Simulation summary

HfGe₂O₆ (P3̄1m) by HSE06 → calculated Eg 5.84 eV
Na₂Nb₂MoO₆ (C222₁) by r²SCAN → average volume per atom 11.6 Å3/atom
CaTi₄O₆ (Cmcm) by r²SCAN → bulk modulus B 193 GPa
CdI2-type SiS2 (P-3m1) by the study of doping limits (r2SCAN+rVV10, against HSE06's band edges) → p-type Fermi-level pinning energy above the valence-band maximum 0.18 eV, E_CBM − E_pin for n-type doping -1.08 eV
HfNi₆InGa₆ (R3̄m) by r2SCAN+rVV10 → net magnetic moment μ 0.00 μ_B/atom
Ta₃W₄N₉ (P3̄1m) by r²SCAN → net magnetic moment μ 0.00 μ_B/atom
SrRhO3 (Pnma) by r²SCAN → average volume per atom 12.1 Å3/atom
hafnium pyroarsenate (HfAs₂O₇) (P2₁/c), neutral V_{O} center by r²SCAN → change in total supercell magnetisation on introducing a vacancy 0.00 Bohr magnetons
In₃GaO₆ (Ia3̄) by HSE06 → heat of formation -1.67 eV atom⁻¹
WMn2Pt5 (Cmmm) by r²SCAN → calculated Eg 0.00 eV
CsScO₂ (P4/nmm) by r²SCAN → bulk modulus B 45 GPa
Y₆Ge₄SiTe (P2₁/m) by r²SCAN → Wulff shape elongation 1.08, ECS flatness 1.32, surface area fraction of the dominant form on the equilibrium crystal shape 37 %, Wulff-averaged surface energy 0.79 J/m², formation energy of a 5 nm nanoparticle -0.910 eV atom⁻¹, Wulff shape sphericity Ψ 0.84